## BaH2(001) (Pnma) with a Ni3Sn4(100) (C2/m) overlayer, coincidence cell 4
r2SCAN+rVV10 results
shortest distance across: 1.55 Å
interface dipole: 2.21 eV

## P63/mmc TaS2(0001) on I41/a CaMoO4(101)
r2SCAN+rVV10 results
shortest distance across: 2.83 Å
interface dipole: 0.146 eV

## R-3m Ba3As2O8(01-12) on Fm-3m BaO(100)
r2SCAN+rVV10 with HSE06 band edges results
valence offset (film less substrate): -2.58 eV
conduction offset (film less substrate): 0.461 eV

## Fm-3m Al(110) on P63mc MoN(10-10), fit 3
r2SCAN+rVV10 results
work of separation: 2.63 J/m²
shortest distance across: 1.82 Å
contact potential: -0.365 eV

## AgSbF6(100) (Ia-3) with an Y2Ti2O7(100) (Fd-3m) overlayer
r2SCAN+rVV10 results
work of separation: 0.856 J/m²
shortest distance across: 2.19 Å
interface dipole: 0.132 eV

## Zr3GeO8(101) (I-42m) with a PbTe(110) (Fm-3m) overlayer
r2SCAN+rVV10 results
work of separation: 0.793 J/m²
shortest distance across: 2.32 Å
interface dipole: 1.02 eV

## GaP0.5As0.5/MgS, (110) orientation, at the in-plane lattice constant of Ge
HSE06+SOC results
hole barrier from the first layer into the second: 2.51 eV
computed first layer's gap: 1.64 eV
computed second layer's gap: 4.53 eV

## SiO2(01-11) (P3221) with a Ti2O(01-11) (P-3m1) overlayer
r2SCAN+rVV10 results
shortest distance across: 2.03 Å

## InGa3N4(010) (Cm) [wurtzite (11-20)] with a ZnAl2Se4(100) (I-4) overlayer
r2SCAN+rVV10 results
work of separation: 0.668 J/m²
shortest distance across: 1.88 Å
interface dipole: 0.456 eV

## Fm-3m Pd(110) on Pnma LaRhO3(100)
r2SCAN+rVV10 results
remark: this method failed a lab check: work of separation
work of separation: 2.22 J/m²

## SiSe2(110) (Ibam)/BaZnF4(010) (Cmc21) heterojunction
r2SCAN+rVV10 with HSE06 band edges results
valence offset (film less substrate): 2.73 eV
conduction offset (film less substrate): -1.78 eV

## O solute in Ni at 650 K
r²SCAN results
free energy of segregation to grain boundaries: -1.44 eV
segregation energy at the deepest site: -1.78 eV
volume added per dissolved atom: 12.3 Å³

## Cu2ZnSnS4(001) (I-4) with a ZnAs2(100) (P21/c) overlayer
r2SCAN+rVV10 results
work of separation: 1.04 J/m²
shortest distance across: 2.25 Å
interface dipole: -0.0548 eV

## P4/mmm NbIr(101) on Cmcm ZrSi2(001)
r2SCAN+rVV10 results
work of separation: 3.68 J/m²
shortest distance across: 2.33 Å
contact potential: -0.174 eV

## Ga0.8125Al0.1875N/Ga0.625Al0.375N, (10−10) orientation, at the in-plane lattice constant of Ga0.8125Al0.1875N
HSE06+SOC results
remark: this method failed a lab check: barrier for holes
hole barrier from the first layer into the second: 0.140 eV

## bilayer PtI4
r2SCAN+rVV10 results
work of separation: 0.268 J/m²
shear stiffness: 15.0 GPa/nm
gap between the layers' outermost nuclei: 1.23 Å

## Zn(10-10) contact to SnO monolayer
r2SCAN+rVV10 results
change of vacuum level on adding the sheet: -0.394 eV

## BaMoO4(101) (I41/a) with a Ta3N5(001) (Cmcm) overlayer
r2SCAN+rVV10 results
work of separation: 1.33 J/m²
shortest distance across: 2.13 Å
interface dipole: 2.96 eV

## P63/mmc BaAgSb(10-10) on F-43m GaSb(110)
r2SCAN+rVV10 results
work of separation: 0.472 J/m²
shortest distance across: 2.53 Å
interface dipole: -0.662 eV

## CuAu3(111) (Pm-3m) with a Pd3Sn(111) (Pm-3m) overlayer
r2SCAN+rVV10 results
work of separation: 2.75 J/m²
shortest distance across: 2.75 Å
contact potential: -0.436 eV

## TaN(100) (Fm-3m) with a SrHg(110) (Pm-3m) overlayer, coincidence cell 2
r2SCAN+rVV10 results
work of separation: 1.37 J/m²
shortest distance across: 2.61 Å
contact potential: -0.108 eV

## Si(100) (Fd-3m) with an Er2O2Se(01-11) (P-3m1) overlayer
r2SCAN+rVV10 results
shortest distance across: 1.73 Å

## LaRhO3(100) (Pnma)/BP(110) (F-43m) heterojunction
r2SCAN+rVV10 with HSE06 band edges results
valence offset (film less substrate): -1.42 eV
conduction offset (film less substrate): -1.23 eV

## GdVO4(100) (I41/amd) with a HfS2(0001) (P-3m1) overlayer
r2SCAN+rVV10 results
work of separation: 0.337 J/m²
shortest distance across: 2.90 Å
interface dipole: -0.255 eV

## F-43m BAs(110) on I-42m Ag2BaGeS4(001), fit 2
r2SCAN+rVV10 results
work of separation: 0.743 J/m²
shortest distance across: 1.90 Å
interface dipole: 1.05 eV

## Immm V3B4(110) on I41/amd Sn(100)
r2SCAN+rVV10 results
work of separation: 2.39 J/m²
shortest distance across: 2.36 Å
contact potential: 0.739 eV

## Cu2ZnSnS4(001) (I-4) with a CdP2(100) (Pna21) overlayer, coincidence cell 3
r2SCAN+rVV10 results
work of separation: 1.22 J/m²
shortest distance across: 2.24 Å
interface dipole: 0.261 eV

## SiC(110) (F-43m) with a CdZnTe2(100) (P-4m2) [zincblende (110)] overlayer
r2SCAN+rVV10 results
work of separation: 1.16 J/m²
shortest distance across: 2.05 Å
interface dipole: -0.373 eV

## I4/mmm Hf3Te2(001) on P4/nmm InBi(001)
r2SCAN+rVV10 results
work of separation: 0.293 J/m²
shortest distance across: 3.49 Å
contact potential: -0.408 eV

## Fm-3m LaBi(100) on Pbcm TlF(100)
r2SCAN+rVV10 with HSE06 band edges results
remark: this method failed a lab check: a barrier's change between two metals on one substrate
electron barrier: 0.626 eV
hole barrier: 2.87 eV

## K(111) (Im-3m) with an Ag(111) (Fm-3m) overlayer
r2SCAN+rVV10 results
work of separation: 0.969 J/m²
shortest distance across: 3.01 Å
contact potential: 2.33 eV

## Ag(100) (Fm-3m)/KBr(100) (Fm-3m) contact
r2SCAN+rVV10 with HSE06 band edges results
remark: this method failed a lab check: a barrier's change between two metals on one substrate
electron barrier: 2.16 eV
hole barrier: 3.35 eV
experiment: Ag on KBr: Schottky barrier for electrons 4.3 eV (single crystal, evaporated Ag on cleaved face, Fowler plot, internal photoemission)